| Compound | Symmetry | Method | Calculated band gap [eV] |
|---|---|---|---|
| Ba1 P1 Pd1 | P$\bar{6}$m2 | GGA-PBEsol | 0.00 |